First-principles data

Compound, Symmetry, System, Theory, Remark, Result
Cd2Zn5O7, R3m, "neutral Zn vacancy (site 3 of 5), 42-atom cell", PBE, -, computed gap between filled and empty levels 0.000 eV
ordered Ge0.75Si0.25, No. 156, "Al_Si defect (site 1 of 2), substituted fraction x = 1/8", LDA, -, computed gap between filled and empty levels 0.000 eV
matlockite PbFCl, -, "V_Pb^{×} defect, 24 atoms per supercell", HSE06@PBE, doubtful, computed gap between filled and empty levels 1.146 eV
In2AlN3, P3m1, "Si substituting for Al, 1 in 4", PBEsol, -, computed gap between filled and empty levels 0.000 eV
tsumoite (BiTe), -, "Se_Te defect (site 2 of 3), x_Se = 5.56%", PBE+D3(BJ), -, computed gap between filled and empty levels 0.000 eV
ordered Hf0.25Zr0.25Ti0.5Se2, No. 25, "Nb_Ti defect (site 1 of 2), substituted fraction x = 1/4", PBEsol, -, computed gap between filled and empty levels 0.000 eV
Ge6Si, No. 2, -, PBE, -, computed gap between filled and empty levels 0.061 eV
ordered PbS0.75Se0.25, No. 47, -, PBEsol, -, computed gap between filled and empty levels 0.063 eV; computed widest gap near the Fermi level 0.318 eV
Pb2Bi2Te5, No. 164, "In_Pb defect, substituted fraction x = 1/8", PBE, -, computed gap between filled and empty levels 0.000 eV
HgZnTe2, P3m1, "As substituting for Te (next to 1 Hg and 3 Zn), 1 in 18", PBEsol, -, computed gap between filled and empty levels 0.000 eV
Na2LiSbO4, No. 187, "ε_biaxial = -1%, strain plane (0001) in the ordered-cell basis", HSE06, -, computed gap between filled and empty levels 0.018 eV
NaZnAs, No. 129, "Zn_i^{×} defect, 24 atoms per supercell", rSCAN, -, computed gap between filled and empty levels 0.000 eV
rock-salt KCl, -, "K_i^{×} defect, 32 atoms per supercell", B3LYP, -, computed gap between filled and empty levels 0.000 eV; largest spin moment on one atom 0.007 μB
Ga3AlN3P, Cm, "Zn substituting for Ga (site 3 of 3), 16.7% Zn", r2SCAN, -, computed gap between filled and empty levels 0.000 eV
ordered HgSe0.5Te0.5, No. 156, "Hg_Te^{×} defect, 36 atoms per supercell", HSE06, -, computed gap between filled and empty levels 0.091 eV
TaAs2, No. 12, "Ge_As defect (6-fold site), x_Ge = 12.5%", SCAN, -, computed gap between filled and empty levels 0.000 eV
Mo2SeTe3, P3m1, "Cl substituting for Te (site 3 of 3), 1 in 12", LDA, -, computed gap between filled and empty levels 0.000 eV
RbSn2AsBr2, No. 187, -, LDA, "doubtful: the k-points may have missed a band edge, or a crossing of bands", computed gap between filled and empty levels 0.172 eV
In3PAs2, No. 119, "As_i^{×} defect, -1.5% biaxial strain in the (001) plane, 30-atom supercell", PBEsol, "doubtful: the moment doesn't fit the electron count, so bands are partly filled on this k-mesh", computed gap between filled and empty levels 0.000 eV
SnSi7, Pmm2, "neutral Si vacancy (site 3 of 5), 32-atom cell", r2SCAN, -, computed gap between filled and empty levels 0.000 eV
Cd2PI, No. 160, "Si_P defect, substituted fraction x = 1/7", HSEsol, "doubtful: the step to a band edge, which was taken from another method's bands, may not hold here", computed gap between filled and empty levels 0.000 eV
TiO2(B), -, "N_O defect (site 3 of 4), x_N = 12.5%", HSE06, -, computed gap between filled and empty levels 1.819 eV; net spin moment of the cell 1 μB; largest spin moment on one atom 0.607 μB
ordered Hg0.75Zn0.25Te, No. 215, "Al_Hg defect, x_Al = 8.33%", PBE, -, computed gap between filled and empty levels 0.000 eV
ordered In0.5Ga0.5N, No. 31, "S_N defect (next to 3 Ga and 1 In), x_S = 12.5%", PBEsol+D3, -, computed gap between filled and empty levels 0.000 eV